First-principles data

Formula	System	Method	Remark	avg. ICOHP(O–Zn) before modification (intact back bonds, lifted surface O bound to 2 added H) [eV]	ICOHP on the modified surface averaged over the intact backbonds to Zn neighbors of a raised surface O bearing 2 added H [eV]
rearranged fluorinated wurtzite ZnO(10-10) with surface F, after HF adsorption to a coverage of 1.5 nm⁻²	1.34 nm² cell	r2SCAN+rVV10	a rebuilt layer, which a real surface needn't reach; from a provisional projection	-1.83	-1.15
initially bare amorphous InGaZnO4, after adsorbing 12.0 HCl per nm²	1.16 nm² cell	r2SCAN+rVV10	a rebuilt layer, which a real surface needn't reach; from a provisional projection; one patch of a glass that a learned potential made	-3.00	-1.63